formula, system, theory, remark, result
amorphous CaMgSi2O6, "reaction Ca-O + HF → Ca-F + H-O of one molecule with one Ca-O bond, at one 2.43 Å bond picked as typical, with the attacked Ca bonded to 7 O, and the leaving O to 1 Si and 3 Ca at angles of 105°, 110° and 117° to the bond", rev-vdW-DF2 on r²SCAN+rVV10 geometries, the same calculation in r2SCAN+rVV10 missed its lab check on reaction energies; a learned potential made the glass; other bonds change too; the search is unsure in glasses with a metal, "reaction energy (from the free gas and the empty glass, negative if favourable) -0.01 eV"
bond-breaking step that turns adsorbed Hf(NH)Br₃ into adsorbed Hf(NH)Br₂ plus bromine adatom on Hf/N-terminated HfN(100), -, r²SCAN+rVV10//rev-vdW-DF2, this method puts whole depositions too far uphill, reaction energy (each species adsorbed separately) 0.63 eV
(10-10)-oriented GaN with one Ga–NH₂ bond per surface Ga and one N–H bond per surface N, "etch step *Ga + *NH2 + HI(g) → *Ga-I + NH3(g) (HI turning NH2 into NH3), 0.99 nm² supercell", r²SCAN+rVV10, not checked against measurements, "reaction energy (from the separated reactants to the separated products) -1.01 eV; reaction energy (from the separated reactants to the separated products, at the best site found) -1.12 eV"
N2H4* → 2 NH2* on O-precovered Ru(10-15) (8.9 O/nm²), supercell area of 1.35 nm², RPBE//rev-vdW-DF2, "not checked against measurements; the layer rearranges into a higher form than its reference, and a lower one may exist; the search may have missed a lower arrangement of the layer", reaction energy (each species adsorbed separately) -1.90 eV
"HfSi(210) surface reaction SiClF₂* → SiF₂* + Cl* (Si-terminated slab, cell edges b < c < a)", -, optB88-vdW//rev-vdW-DF2, not checked against measurements, reaction energy (each species adsorbed separately) -0.07 eV
H/Ge(111) at a coverage of one H on every top-layer Ge atom, "etch step (*Ge)3GeH + Br(g) → (*Ge)3Ge• + HBr(g) (Br• taking H), 1.25 nm² supercell", HSE06-D3(BJ)//r²SCAN+rVV10 with a CCSD(T) cluster correction, not checked against measurements; without the halogen atom's spin-orbit coupling, "reaction energy (from the separated reactants to the separated products) -0.69 eV; reaction energy (from the separated reactants to the adsorbed products, before desorption) -0.85 eV"
I loss from cyclic CH(SiI₃)CHCHCHCH* to cyclic CH(SiI₂)CHCHCHCH* and adsorbed I on Si-terminated Mo₅Si₃(110), -, optB88-vdW//rev-vdW-DF2, not checked against measurements, reaction energy (each species adsorbed separately) -1.81 eV
bare monoclinic HfO2(-111), "etch step *HfCl + HCl(g) → *HfCl-Cl + H (on 1 O), where Cl is shared with Hf (HCl splitting its H-Cl bond; once the site has reacted with 1 HCl), 1.31 nm² cell", rev-vdW-DF2//r²SCAN+rVV10, not checked against measurements; other bonds change too; the product isn't quite the equation's, reaction energy (from the separated reactants to the product) -0.81 eV